Relaxed structures from a DFT study of Li on Be's site next to a vacancy of O in BeO (P63mc)

They can include metastable forms, forms that only their symmetry keeps from distorting, and reference structures, such as a clean host or a free molecule. Many lattices were held, and may come from another functional. Learned potentials proposed many of the starting structures, and made any amorphous part.

A supercell with the defect (111 Be, 1 Li and 111 O atoms, charge +1), relaxed in r2SCAN:
223
Lattice="-1.3454 -11.6513 4.3706 -9.4176 -6.9908 -4.3706 9.4176 2.3303 -8.7411" pbc="T T T"
O -1.347 -5.437 -11.464
O 1.345 -5.434 -11.461
O 2.694 -3.105 -11.46
O 0.004 -7.769 -11.445
Be 0.002 -6.206 -10.934
Be 1.349 -3.881 -10.93
O -1.347 -13.208 -9.276
O -0.005 -10.884 -9.284
O -1.356 -8.544 -9.281
O -2.693 -6.212 -9.281
O -0.005 -6.204 -9.282
O 2.696 -6.203 -9.285
O 1.346 -3.879 -9.28
O 4.039 -3.88 -9.277
O 5.388 -1.558 -9.28
O 1.341 -8.541 -9.195
Be 1.342 -10.161 -8.794
Be -0.064 -7.729 -8.774
Be 2.744 -7.732 -8.794
Be -1.334 -14.76 -8.743
Be -0.003 -12.441 -8.745
Be -1.354 -10.104 -8.748
Be -2.706 -7.763 -8.741
Be -4.034 -5.439 -8.728
Be -1.356 -5.426 -8.741
Be 1.347 -5.425 -8.748
Be 4.047 -5.428 -8.747
Be -0.005 -3.116 -8.739
Be 2.693 -3.115 -8.742
Be 5.393 -3.117 -8.746
Be 4.062 -0.833 -8.74
Be 6.734 -0.778 -8.743
Be 8.075 1.549 -8.741
O -1.346 -14.76 -7.094
O -2.694 -12.435 -7.094
O 0 -12.428 -7.089
O 2.691 -12.423 -7.086
O -4.036 -10.098 -7.091
O -1.346 -10.115 -7.109
O 1.342 -10.101 -7.1
O 4.029 -10.092 -7.085
Be 1.336 -8.538 -7.149
O -5.386 -7.766 -7.09
O -2.702 -7.764 -7.107
O -0.01 -7.761 -7.079
O 2.693 -7.762 -7.099
O 5.377 -7.768 -7.086
O -4.038 -5.436 -7.089
O -1.353 -5.428 -7.106
O 1.36 -5.427 -7.108
O 4.035 -5.436 -7.089
O 6.724 -5.438 -7.086
O 0.001 -3.106 -7.091
O 2.695 -3.1 -7.095
O 5.383 -3.105 -7.095
O 8.069 -3.106 -7.088
O 4.038 -0.772 -7.098
O 6.726 -0.775 -7.094
Be -2.684 -15.537 -6.554
Be -1.351 -13.21 -6.562
Be 1.346 -13.209 -6.563
Be -2.698 -10.881 -6.554
Be -0.018 -10.878 -6.57
Be 2.696 -10.877 -6.57
Be -4.042 -8.541 -6.55
Be 4.041 -8.546 -6.569
Be -2.688 -6.215 -6.553
Be 2.685 -6.196 -6.57
Be 5.384 -6.21 -6.562
Be 1.349 -3.873 -6.552
Be 4.038 -3.876 -6.562
Be 6.726 -3.885 -6.559
Be 5.387 -1.558 -6.555
Be 8.067 -1.558 -6.563
Be 6.736 0.771 -6.553
Be -4.035 -13.202 -6.549
Be -5.383 -10.863 -6.549
Be -1.387 -8.567 -6.541
Be -5.38 -6.215 -6.549
Be 0 -6.166 -6.541
Be -1.35 -3.88 -6.55
Be 2.69 -1.555 -6.549
O -1.464 -8.635 -4.961
O 0.02 -6.064 -4.96
O -5.38 -15.537 -4.902
O -2.694 -15.532 -4.91
O -6.731 -13.206 -4.897
O -4.045 -13.213 -4.907
O -1.354 -13.214 -4.909
O 1.345 -13.201 -4.903
O -5.391 -10.878 -4.902
O -2.709 -10.908 -4.907
O 0.004 -10.875 -4.908
O 2.681 -10.867 -4.904
O 5.37 -10.867 -4.903
O -6.735 -8.545 -4.899
O -4.065 -8.548 -4.907
O 4.024 -8.538 -4.903
O 6.732 -8.547 -4.907
O -5.38 -6.214 -4.903
O -2.682 -6.218 -4.91
O 2.693 -6.216 -4.907
O 5.377 -6.214 -4.901
O -1.356 -3.855 -4.905
O 4.04 -3.87 -4.909
O 6.723 -3.885 -4.908
O 1.366 -3.85 -4.905
O 5.378 -1.551 -4.911
O 2.693 -1.541 -4.907
Be -6.725 -14.761 -4.355
Be -4.036 -14.758 -4.363
Be -0.031 -12.48 -4.368
Be -5.383 -12.428 -4.367
Be -2.706 -12.438 -4.366
Be -6.731 -10.096 -4.368
Be -4.042 -10.098 -4.375
Be -1.392 -10.093 -4.368
Be 4.043 -10.101 -4.352
Be -8.074 -7.767 -4.371
Be -5.386 -7.768 -4.371
Be -2.692 -7.787 -4.383
Be 5.441 -7.76 -4.368
Li -0.034 -7.746 -4.397
Be -6.721 -5.441 -4.371
Be -4.024 -5.446 -4.373
Be -1.328 -5.425 -4.381
Be 1.319 -5.397 -4.366
Be 4.065 -5.382 -4.367
Be 6.734 -5.433 -4.371
Be -0.001 -3.098 -4.372
Be 2.692 -3.088 -4.364
Be 5.387 -3.097 -4.368
Be 1.344 -0.774 -4.364
Be 4.035 -0.776 -4.362
Be 1.337 -10.495 -4.23
Be 3.031 -7.561 -4.229
O -8.072 -17.091 -2.713
O -6.725 -14.758 -2.714
O -4.039 -14.756 -2.72
O -8.07 -12.42 -2.697
O -5.381 -12.428 -2.719
O -2.693 -12.432 -2.717
O 0 -12.425 -2.725
O -6.732 -10.099 -2.703
O -4.037 -10.098 -2.722
O -1.349 -10.104 -2.717
O 1.348 -10.104 -2.733
O 4.036 -10.097 -2.716
O -5.38 -7.766 -2.719
O -2.685 -7.771 -2.721
O 2.699 -7.765 -2.731
O 5.378 -7.77 -2.726
O -4.031 -5.438 -2.721
O -1.339 -5.437 -2.719
O 1.35 -5.429 -2.714
O 4.034 -5.437 -2.723
O -2.692 -3.103 -2.716
O 0.001 -3.104 -2.719
O 2.693 -3.102 -2.716
O 1.343 -0.776 -2.717
O 0.022 -7.778 -2.598
Be -8.072 -15.537 -2.184
Be -5.379 -15.538 -2.179
Be -9.425 -13.213 -2.198
Be -6.719 -13.209 -2.19
Be -4.036 -13.206 -2.182
Be -1.354 -13.208 -2.179
Be -8.073 -10.872 -2.19
Be -5.373 -10.875 -2.195
Be -2.695 -10.875 -2.184
Be -0.037 -10.878 -2.159
Be 2.716 -10.883 -2.155
Be 4.057 -8.561 -2.154
Be -6.722 -8.533 -2.197
Be -4.027 -8.541 -2.191
Be -1.33 -8.535 -2.177
Be 1.325 -8.532 -2.155
Be -5.374 -6.214 -2.191
Be -2.679 -6.22 -2.195
Be 0.001 -6.229 -2.175
Be 2.675 -6.178 -2.157
Be -4.027 -3.89 -2.195
Be -1.341 -3.889 -2.188
Be 1.343 -3.877 -2.181
Be 0 -1.555 -2.184
Be 2.689 -1.55 -2.179
O -9.415 -17.866 -0.532
O -8.072 -15.535 -0.531
O -5.38 -15.537 -0.531
O -6.722 -13.21 -0.536
O -4.041 -13.198 -0.531
O -1.345 -13.195 -0.535
O -5.374 -10.873 -0.538
O -2.691 -10.874 -0.531
O 0.002 -10.87 -0.531
O 2.694 -10.875 -0.531
O -1.352 -8.551 -0.514
O 1.366 -8.556 -0.518
O -4.036 -8.543 -0.533
O -2.686 -6.216 -0.535
O 0.004 -6.203 -0.509
O -1.345 -3.879 -0.531
O 1.344 -3.881 -0.525
O -0.004 -1.554 -0.53
Be -6.72 -14.773 -0.002
Be -4.036 -14.754 0.002
Be -5.375 -12.429 -0.004
Be -2.691 -12.427 0.001
Be -4.023 -10.093 -0.003
Be -1.348 -10.094 0.009
Be 1.349 -10.099 0.017
Be -2.686 -7.768 0
Be 0 -7.769 -0.007
Be -1.344 -5.437 0
Be 1.339 -5.432 0.011
Be 0 -3.107 0.001
O -2.694 -12.428 1.654
O -1.347 -10.101 1.657
O 0.002 -7.771 1.651
Be -4.032 -13.208 2.184
Be -2.686 -10.878 2.18
Be 0.001 -10.877 2.189
Be -1.344 -8.546 2.181
